With HSE06 hybrid DFT, we obtain for the As-B pair (As_Si–B_Si) in 4H-SiC (space group P6₃mc) (most favourable atomic arrangement for each defect charge) (remark: not checked against measurements) a hydrostatic strain-induced shift in formation energy for charge state q = 0 at ΔV/V = -1.5% of -104 meV, a hydrostatic strain-induced shift in formation energy for charge state q = 0 at ΔV/V = +1.5% of 100 meV, a change in defect formation energy at -2% biaxial strain in the (001) plane for charge state 0 of -271 meV, a change in defect formation energy at +2% biaxial strain in the (001) plane for charge state 0 of 232 meV, a change in defect formation energy at -1% strain under uniaxial stress along [100] for charge state 0, most favorable orientation of -52 meV and a change in defect formation energy at +1% strain under uniaxial stress along [100] for charge state 0, most favorable orientation of 48 meV.

Calculations on Pd substituting for Si in zinc-blende SiGe (space group F-43m) (chemically ordered alloy, most stable configuration at every charge state) with HSE06 hybrid DFT (remark: the spin is unsure; not checked against measurements) yield a formation enthalpy change ΔH_f of the defect (q = -1, E_F = E_VBM) at -1.5% hydrostatic volumetric strain of 5 meV, a formation enthalpy change ΔH_f of the defect (q = -1, E_F = E_VBM) at +1.5% hydrostatic volumetric strain of -8 meV, a change in defect formation energy at -2% biaxial strain in the (001) plane, most favorable orientation, charge state -1, Fermi level at the VBM of -318 meV, a change in defect formation energy at +2% biaxial strain in the (001) plane, most favorable orientation, charge state -1, Fermi level at the VBM of -422 meV, a change in defect formation energy at -1% strain under uniaxial stress along [110] for charge state -1, most favorable orientation, Fermi level at the VBM of -123 meV and a change in defect formation energy at +1% strain under uniaxial stress along [110] for charge state -1, most favorable orientation, Fermi level at the VBM of -151 meV.

With HSE06 hybrid DFT, we obtain for the Li-O pair (Li_Al–O_N) in w-AlN (most favourable atomic arrangement for each defect charge) (remark: not checked against measurements) a hydrostatic strain-induced shift in formation energy for charge state q = 0 at ΔV/V = -1.5% of 30 meV, a hydrostatic strain-induced shift in formation energy for charge state q = 0 at ΔV/V = +1.5% of -39 meV, a change in defect formation energy at -2% biaxial strain in the (001) plane for charge state 0 of 146 meV, a change in defect formation energy at +2% biaxial strain in the (001) plane for charge state 0 of -204 meV, a change in defect formation energy at -1% strain under uniaxial stress along [100] for charge state 0, most favorable orientation of 23 meV and a change in defect formation energy at +1% strain under uniaxial stress along [100] for charge state 0, most favorable orientation of -37 meV.

With HSE06 hybrid DFT, we obtain for N on O's site next to Si on Ga's site in InGaZnO4 (space group P2/m) (with its cations ordered, in its lowest form at each charge) (remark: not checked against measurements) a formation enthalpy change ΔH_f of the defect (q = +2, E_F = E_VBM) at -1.5% hydrostatic volumetric strain of 82 meV, a formation enthalpy change ΔH_f of the defect (q = +2, E_F = E_VBM) at +1.5% hydrostatic volumetric strain of -86 meV, a strain-induced shift in formation energy under -2% in-plane biaxial strain on (001), q = +2, E_F = E_VBM of -260 meV, a strain-induced shift in formation energy under +2% in-plane biaxial strain on (001), q = +2, E_F = E_VBM of 224 meV, a ΔE^f (q = +2, E_F = E_v, σ ∥ [100], ε = -1%) of -8 meV and a ΔE^f (q = +2, E_F = E_v, σ ∥ [100], ε = +1%) of 5 meV.